Compound, Symmetry, Case, Method, Remark, Work function [eV]
cubic FeRu2Ta(110) slab, Fm-3m, 6.5 Å thick layer, r²SCAN, -, 4.7
rhombohedral InGeTe2(11-20) slab, R-3m, 8.5 Å thick layer, LDA, -, 4.7
tetragonal AuPdLaGe2(100) slab, P4/nmm, 4.4 Å thick layer, PBEsol, -, 4.2
tetragonal AuSrP(100) slab, I-4m2, 6.4 Å thick layer, r²SCAN, -, 3.5
rhombohedral ZrSc2N2(11-20) slab, R-3m, 6.4 Å thick layer, PBEsol, -, 3.0
rhombohedral NiFe3(0001) slab, R-3m, 4.8 Å thick layer, HSE06, -, 3.9
rhombohedral Zn4Cu2Mg(0001) slab, R-3m, 12.4 Å thick layer, r²SCAN, -, 3.9
rhombohedral NbTiC(11-20) slab, R3m, 6.2 Å thick layer, AM05, -, 2.8
Mn2TaS6, -, "As substituting for S (next to 2 Mn and 1 Ta) in a sheet, substituted fraction x = 1/18", AM05, doubtful: the result may have an error that comes from the set-up or the analysis, 5.5
La4YSn3, I4/mcm, "(101) surface, 13.9 Å film", r²SCAN, -, 3.1
tetragonal MoTaO4(100) slab, I4_1md, 10.3 Å thick layer, mBEEF, -, 4.5
rhombohedral Nb3C2(0001) slab, R-3c, 12.5 Å thick layer, PBEsol, -, 4.7
PdNiZnIn, F-43m, "(110) surface, 4.3 Å film", PBEsol, -, 4.5
trigonal Cu2AgPd3(10-10) slab, P-3m1, 9.4 Å thick layer, r2SCAN+SOC, -, 4.7
orthorhombic CrZr2N3(010) slab, Immm, 9.0 Å thick layer, r2SCAN+rVV10, -, 2.5
rhombohedral NiCo5Ru(11-20) slab, R3m, 3.8 Å thick layer, r²SCAN, -, 4.2
orthorhombic Pt2ZrHfLa2(001) slab, Ibam, 4.7 Å thick layer, HISS, -, 2.7
monoclinic TaSn2TiS8, P2/m, "two-dimensional crystal, 3 ML", optPBE-vdW, "doubtful: the cells may differ in a second way, such as a distortion that only some of them made, so their differences needn't come from the stated change", 6.0
tetragonal MoHf2Si2(100) slab, P4/mbm, 13.2 Å thick layer, r²SCAN, -, 4.1
SrCu3, R-3m, "(11-20) surface, 6.2 Å film", vdW-DF-cx, -, 3.3
tetragonal TaHfSi(100) slab, P4/nmm, 11.3 Å thick layer, r2SCAN+SOC, -, 4.2
tetragonal CuPtSc(100) slab, I4mm, 8.4 Å thick layer, r²SCAN, -, 3.8
monoclinic Sn7Au2Ni4(100) slab, C2/m, 13.2 Å thick layer, PBEsol, -, 4.5
VPt4Pd2, C2/m, "(110) surface, 7.0 Å film", HSE06, -, 5.1